Simulation summary

silicon carbide [Cm, monoclinic] by r²SCAN-L -> average DOS within approximately ±0.4 eV of the Fermi level 0.075 states/eV per atom
CdSnBi2 [I-42d], neutral Sn-on-Cd antisite, 32-atom cell by DFT (LDA) -> average DOS within approximately ±0.4 eV of the Fermi level 0.226 states/eV per atom
ordered Hf0.2Ti0.8Se1.6Te0.4 [P-3m1, trigonal], zirconium-for-titanium substitution (site 1 of 2), on 1 of 12 sublattice sites by r²SCAN+D3(BJ) -> average DOS within approximately ±0.4 eV of the Fermi level 0.361 states/eV per atom
Al3Pt2Sr2 [C2/m, monoclinic], (0 0 1)-oriented surface, 12.9 Å thick by HISS (remark: doubtful) -> average DOS within approximately ±0.2 eV of the Fermi level 0.258 states/eV per atom
CaSb [P-62m, hexagonal], silicon-for-antimony substitution (site 2 of 2), on 1 of 18 sublattice sites by DFT (r2SCAN) -> calculated HOMO-LUMO energy gap ΔE_HL 0.000 eV
AsBaFHg [P4/nmm, tetragonal], (1 0 0)-oriented surface, 8.9 Å thick by DFT (r2SCAN) -> E_vac − E_VBM 3.54 eV
copper carbodiimide [Cmcm, orthorhombic], (1 0 0)-oriented surface, 5.9 Å thick by DFT (r2SCAN) (remark: doubtful: the cells may differ in a second way, such as a distortion that only some of them made, so their differences needn't come from the stated change) -> γ_surf 0.38 J m⁻²
spinel nickel germanate by TM -> max. atomic spin moment m_s 1.623 Bohr magnetons [experiment: ordered moment = 2.2 μB (spinel, for Ni, neutron diffraction)]